Simulation summary

MgMnNi2 in P4/mmm; r2SCAN; volume per atom: 13.1 Å³ per atom